DFT results

| Compound | Space group | System | Method | Quadrupole coupling constant CQ(²⁷Al) [MHz] | Spin density integrated over the atom's Voronoi cell [electrons] |
|---|---|---|---|---|---|
| alpha-Al2O3 | R-3c | Fe on Al's site, charge +2, spin 3/2, about C3 symmetry, nucleus: Al with 6 O at 1.82 to 2.03 Å, 2.68 Å from the atom with the most spin | PBEsol on HSE06 geometries | 5.91 | 0.004 |
| wurtzite aluminum nitride | P6_3mc | Ge atom occupying a N lattice site (Ge_N), charge +2, spin 3/2, about C3v symmetry, nucleus: Al with 4 N at 1.86 to 2.11 Å, 1 Ge at 2.44 Å and 3 Al at 2.61 Å, 2.44 Å from the atom with the most spin | r2SCAN on HSE06 geometries | 12.3 | 0.067 |